Calculated properties

crystal & space group & case & method & remark & net moment [μB/atom] & measured \\
\hline
tetragonal Fe-Co-Pt-Rh compound Fe$_6$CoPt$_2$Rh & P4mm & - & DFT-r2SCAN & - & 2.10 & - \\
orthorhombic Fe-Rh-Pt-Ni compound Fe$_2$Rh$_3$Pt$_2$Ni & Pmm2 & - & DFT-PBEsol & - & 0.72 & - \\
Al8Fe4U & I4/mmm & - & r2SCAN+SOC & doubtful & 0.32 & - \\
CuAu-type NiPt & - & -1.2% equibiaxial strain in (100) & DFT-PBEsol & - & 0.46 & unstrained NiPt (disordered, Fm-3m): saturation moment per atom 0.25 μB (disordered, vibrating sample magnetometer) \\
La2MnCo3P4 & P-4m2 & on the lattice of La2MnIr3P4 & DFT-PBEsol & - & 0.29 & - \\
rhombohedral manganese platinum telluride (MnPtTe) & R3m & uniaxial strain ∥ [1-100]: -1% & SOGGA & - & 0.00 & - \\
ZnMnAsO & P4/nmm & spins parallel & DFT-r2SCAN & - & 1.10 & - \\
TiCrIr6 & P4/mmm & - & DFT (LDA) & - & 0.03 & - \\
tetragonal Dy-Cu-Ga compound Dy$_2$CuGa & P4/mmm & - & DFT-HSE06 & not the ground state & 2.64 & - \\
CrSn3 & I4/mmm & - & r2SCAN+rVV10 & - & 1.05 & - \\
tetragonal Pr$_2$Zr$_2$O$_5$S$_2$ & I4/mmm & under an applied pressure of 2.5 GPa & DFT-r2SCAN & - & 0.36 & - \\
CoPt3Ni4 & Imm2 & - & DFT-PBEsol & - & 0.72 & - \\